DFT results

Fe(110) on Y2O3(110) (bixbyite structure)
functional: r2SCAN+rVV10 with HSE06 band edges
φ_Bn: 2.13 eV

Si₀.₅Ge₀.₅/Si(001) heterostructure with an interfacial Ge or Si atom replaced by As, 1.69×10¹⁴ per cm²
functional: r2SCAN
remark: the alloy is an ordered stand-in
energy on the substitutional site in the interior of Si relative to the main interface site: -0.01 eV
energy at the substitutional site in the sixth Si atomic layer relative to the main interface site: 0.00 eV
dopant energy on the Si lattice site in the third Si atomic layer from the interface, relative to the primary interface site: 0.00 eV
energy at the substitutional site in the second Si atomic layer relative to the main interface site: 0.03 eV
E(Si site, 1st atomic layer of Si) − E(main interface site): 0.05 eV
impurity energy on the Ge sublattice in the first atomic plane of Si₀.₅Ge₀.₅, referenced to the principal interfacial site: 0.05 eV